KRbZrCl4Br2 [I-4] was studied in DFT (PBEsol), where its formation energy equals -1.92 eV/atom.
ZrSHCl [R3m] was studied in rev-vdW-DF2, where its formation energy equals -1.48 eV/atom.
Zr3S2Se4 [C2/m] was studied in rVV10, where its formation energy equals -1.44 eV/atom.
BaMgO2 [Pnma] was studied in HSE06 hybrid DFT (remark: doubtful: it includes the strain energy of another functional's geometry), where its formation energy equals -2.61 eV/atom.
Within BLYP, CeGaO3 [Pnma] (remark: doubtful: it includes the strain energy of another functional's geometry) is found to have a formation energy of -2.62 eV/atom.
Within DFT (PBEsol), Hf5MoSi4 [P4/m] is found to have a formation energy of -0.84 eV/atom.
Within PET-MAD-S 1.6 (machine-learned potential), Ga3Al2N3P2 [R3m] is found to have a formation energy of -0.55 eV/atom.
Within PBEsol+SOC, TiAgAl2 [I-4m2] is found to have a formation energy of -0.19 eV/atom.
Within MACE-MPA-0 (machine-learned potential), Sr3Ca3As4P2 [P-62m] is found to have a formation energy of -1.08 eV/atom.
ordered Mg0.2Hg0.4Zn0.4Se [I-4m2] was studied in MS-B86bl (remark: doubtful: it includes the strain energy of another functional's geometry), where its formation energy equals -0.56 eV/atom.
Zr5Ti2N7 [I4/mmm] was studied in PET-MAD-S 1.6 (machine-learned potential), where its formation energy equals -1.93 eV/atom.
Within MACE-MPA-0 (machine-learned potential), Ca2Zn3Al [Cm] is found to have a formation energy of -0.31 eV/atom.
Within HSE06 hybrid DFT, ZrCrB [P4/nmm] (remark: doubtful: it includes the strain energy of another functional's geometry) is found to have a formation energy of -0.17 eV/atom.
Within r2SCAN+D3(BJ), ordered In0.25Ga0.75Te0.5S0.5 [Pm] is found to have a formation energy of -0.50 eV/atom.
Pd6AgGa2 [Fmmm] was studied in HSE06 hybrid DFT, where its formation energy equals -0.55 eV/atom.
Within SCAN+rVV10, Hf5Ru4In [P4/mmm] (remark: doubtful: it includes the strain energy of another functional's geometry) is found to have a formation energy of -0.78 eV/atom.
Within r2SCAN+SOC, NbTi2Sn2S10 [C2/m] (remark: doubtful: it includes the strain energy of another functional's geometry) is found to have a formation energy of -1.00 eV/atom.
BiSbGe2O7 [C2] was studied in revTPSS (remark: doubtful: it includes the strain energy of another functional's geometry), where its formation energy equals -1.41 eV/atom.
Within r2SCAN+SOC, a nanosheet of HfZr2Se3Te3 [Cm] (1 ML) (remark: doubtful: it includes the strain energy of another functional's geometry) is found to have a formation energy of -1.28 eV/atom.
Within MS-B86bl, MgZr4N5 [I4/m] (remark: doubtful: it includes the strain energy of another functional's geometry) is found to have a formation energy of -1.55 eV/atom.
ZrTa5NiGe2 [Amm2] was studied in r2SCAN meta-GGA, where its formation energy equals -0.33 eV/atom.
Within MS-B86bl, Si2GeSn [P2/m] is found to have a formation energy of 0.15 eV/atom.
Y5ScN6 [C2/m] was studied in DFT (PBEsol), where its formation energy equals -1.85 eV/atom.
Cu2ZrTe3 [C2/m] was studied in DFT-LDA (remark: doubtful: it includes the strain energy of another functional's geometry), where its formation energy equals -0.49 eV/atom.